{"compound": "monoclinic aluminum niobate", "space_group": "P2/c", "system": "biaxial ε∥ = -2%, (100) plane", "method": "r2SCAN", "lattice parameter a [angstrom]": 4.626, "length of lattice vector b [angstrom]": 5.341, "c-axis lattice parameter [angstrom]": 4.769, "D_calc [g/cm3]": 5.189, "average distance from each atom to its closest neighbor [angstrom]": 1.878, "minimum first-shell coordination distance d_min of O [angstrom]": 1.865}